formula, symmetry, system, theory, remark, result, experiment
SrPbCu2O2Se2, P3m1, on the lattice of SrPbCu2O2S2, r2SCAN+rVV10, -, DOS within ~0.2 eV of E_F 0.690 states/eV per atom, -
hexagonal Mn3Ge, P63/mmc, +2.4% biaxial strain in the (0001) plane, LDA+SOC, -, DOS within ~0.2 eV of E_F 1.326 states/eV per atom; maximum spin magnetic moment on a single atom 2.823 μ_B; magnitude of the largest atomic orbital magnetic moment 0.011 μ_B, "unstrained Mn3Ge (hexagonal, P63/mmc): ordered moment = 2 μB (for Mn, neutron diffraction)"
ZrTa3B4 (zirconium tantalum boride), Pmm2, -, LAK, -, DOS within ~0.2 eV of E_F 0.209 states/eV per atom, -
intermetallic YAgAu2, P4/mmm, -, WC+SOC, -, DOS within ~0.2 eV of E_F 0.608 states/eV per atom; mean magnitude of the group velocity on the Fermi surface 5.350 10⁵ m/s, -
intermetallic Zr2MoCu, P4/mmm, on the lattice of Zr2MoAu, LDA, -, DOS within ~0.2 eV of E_F 0.941 states/eV per atom; mean magnitude of the group velocity on the Fermi surface 3.524 10⁵ m/s, -
intermetallic AgAuSn8, C222, -, PBEsol, -, DOS within ~0.2 eV of E_F 0.463 states/eV per atom, -
MnFe2ZnN (manganese iron zinc nitride), P4/mmm, "+2% biaxial strain in the (110) plane, other dimensions held", r2SCAN+rVV10, -, DOS within ~0.2 eV of E_F 0.451 states/eV per atom; spin polarization near the Fermi level -67.03 %; maximum spin magnetic moment on a single atom 3.289 μ_B; E_strain 10.80 meV per atom; mean in-plane normal stress in the tension-positive convention 7.227 GPa, -
intermetallic CaAuInGa, C2/m, at 1.5 GPa, WC, -, DOS within ~0.2 eV of E_F 0.309 states/eV per atom, -
Ta3Pd, Pm-3n, -, r²SCAN, -, DOS within ~0.2 eV of E_F 1.004 states/eV per atom; G_VRH 94.67 GPa; E_Hill 248.4 GPa; elastic stiffness constant C11 425.1 GPa; elastic stiffness constant C12 118.1 GPa; elastic stiffness constant C44 67.77 GPa, -
Ba2N2I, C2/c, -, r²SCAN, -, DOS within ~0.2 eV of E_F 0.454 states/eV per atom, -
PtPdSe4 (platinum palladium selenide), C2/m, -1.5% biaxial strain in the (100) plane, vdW-DF-cx, -, DOS within ~0.2 eV of E_F 0.353 states/eV per atom, -
antiperovskite manganese copper nitride, Pm-3m, -, AM05, not the ground state, DOS within ~0.2 eV of E_F 0.853 states/eV per atom; spin polarization near the Fermi level 6.54 %; maximum spin magnetic moment on a single atom 3.004 μ_B, "Mn3CuN (tetragonal, P4/mmm): ordered moment = 1.12 μB (for Mn, Mn III site, approximate)"
ScLaSi2, Amm2, -, HSE06, -, DOS within ~0.2 eV of E_F 0.579 states/eV per atom; mean magnitude of the group velocity on the Fermi surface 3.362 10⁵ m/s; G_VRH 49.09 GPa; E_Hill 123.0 GPa; ν (Hill average) 0.253; longitudinal sound velocity v_l (polycrystalline) 5.740 km/s, -
In4AlNSb4, R3m, -, rMS-RPBEl, -, DOS within ~0.2 eV of E_F 0.158 states/eV per atom, -
Ag4RhCu, I422, -, PBEsol, -, DOS within ~0.2 eV of E_F 0.482 states/eV per atom, -
LaNiZnSi (lanthanum nickel zinc silicide), R3m, -, HSE12+SOC, -, DOS within ~0.2 eV of E_F 0.414 states/eV per atom; mean magnitude of the group velocity on the Fermi surface 5.536 10⁵ m/s, -